Formula, System, Method, "Minimum eigenvalue of the elastic dipole tensor P(q = +1), electron chemical potential at the VBM (positive for a defect that expands the host) [eV]", "Middle eigenvalue of the elastic dipole tensor, charge state +1, EF at the valence band maximum (positive for lattice expansion) [eV]", "P1 in the +1 charge state for EF = Ev (elastic dipole principal values ordered P1 ≥ P2 ≥ P3, positive for dilatation of the crystal) [eV]"
Si-I, "pair made of a Bi substitutional and a S substitutional, minimum-energy configuration at every charge state", r²SCAN, 4.0, 4.0, 16.6